Simulation summary

[DFT-r2SCAN] Sc8Ru2Pd [Imm2]: elastic constant (C11) = 111 GPa, elastic constant (C12) = 69.1 GPa, elastic constant (C13) = 65.3 GPa, elastic constant (C22) = 126 GPa, elastic constant (C23) = 74.3 GPa, elastic constant (C33) = 141 GPa
[r2SCAN+rVV10] Ti2AsTe2 [R-3m]: elastic constant (C11) = 129 GPa, elastic constant (C12) = 33.4 GPa, elastic constant (C13) = 20.7 GPa, elastic constant (C33) = 45.6 GPa, elastic constant (C44) = 17.4 GPa, elastic constant (C14) = -6.6 GPa
[DFT-r2SCAN] Li5Ca9(BO3)7F2 [P1]: elastic constant (C45) = 3.6 GPa, elastic constant (C46) = 2.2 GPa, elastic constant (C56) = 4.2 GPa
[r2SCAN+rVV10] C₁₈H₂₄K₂O₈S₂ [P-1, triclinic]: elastic constant (C45) = -1.7 GPa, elastic constant (C46) = 2.1 GPa, elastic constant (C56) = -1.6 GPa
[DFT-r2SCAN] Sc₂AuAlC [P4/mmm, tetragonal]: elastic constant (C11) = 228 GPa, elastic constant (C12) = 58.9 GPa, elastic constant (C13) = 80.8 GPa, elastic constant (C33) = 251 GPa, elastic constant (C44) = 82.4 GPa, elastic constant (C66) = 59.8 GPa
[DFT-r2SCAN] ν-DyBO3 [P-1]: elastic constant (C24) = -3.6 GPa, elastic constant (C25) = -16.5 GPa, elastic constant (C26) = -59.6 GPa, elastic constant (C34) = -34.4 GPa, elastic constant (C35) = -54.0 GPa, elastic constant (C36) = 6.5 GPa
[DFT-r2SCAN] ScRuPtAl [F-43m]: elastic constant (C11) = 328 GPa, elastic constant (C12) = 117 GPa, elastic constant (C44) = 99.8 GPa
[r2SCAN+U] CaV5O7 [P21/m]: elastic constant (C44) = 79.9 GPa, elastic constant (C55) = 116 GPa, elastic constant (C66) = 74.8 GPa, elastic constant (C15) = -4.2 GPa, elastic constant (C25) = 0.3 GPa, elastic constant (C35) = -4.0 GPa
[DFT-r2SCAN] Mg₈InGa₂ [C2/m, monoclinic]: elastic constant (C46) = 0.4 GPa
[DFT-r2SCAN] Mg₃Cu₄Ge₂ [P-62m, hexagonal]: elastic constant (C11) = 143 GPa, elastic constant (C12) = 71.5 GPa, elastic constant (C13) = 61.2 GPa, elastic constant (C33) = 144 GPa, elastic constant (C44) = 28.3 GPa
[DFT-r2SCAN] ZnZrNb₂O₈ [P2, monoclinic]: elastic constant (C46) = -10.5 GPa
[DFT-r2SCAN] NaCdAlF₆ [Pnma, orthorhombic]: elastic constant (C44) = 25.9 GPa, elastic constant (C55) = 29.0 GPa, elastic constant (C66) = 27.0 GPa